Q: What does PBEsol give for the band of the umbrella of CH3 bonded to C (mixed with the wag of CH2 bonded to C and N; 2 modes per cell) at the reacting site before the step N-Hf(NH2)(NEtMe)2* + NH3 → N-Hf(NH2)2(NEtMe)* + HNEtMe (earlier: Hf(NEtMe)4 binds at N-H and loses NEtMe as HNEtMe, then NH3 replaces the grafted group's NEtMe with NH2, releasing HNEtMe) on β-Si3N4(0001) surface terminated with 6.0 NH2 and 6.0 NH per nm² (cell area 1.5 nm²) (remark: not checked against measurements)?
A: The infrared intensity per cell for polarization perpendicular to the surface is 0.7 km/mol.

Task: estimate the r²SCAN result for an O atom (bonded to 2 In and 2 Ga; to 1 In and 2 Ga without the defect; 3.37 Å from the defect) at an O vacancy (charge +2; the missing O was bonded to 1 In and 2 Ga; nearest metals Ga at 1.9 Å, In at 2.0 Å, Ga at 2.2 Å, In at 2.9 Å and Ga at 3.6 Å) in a-InGaZnO (In:Ga:Zn = 2:3:1) (remark: such values missed their lab check; a learned potential made the glass; includes a lasting rearrangement of the glass).
Answer: ¹⁷O NMR quadrupolar coupling parameter C_Q -2.68 MHz and quadrupolar asymmetry parameter ηQ 0.75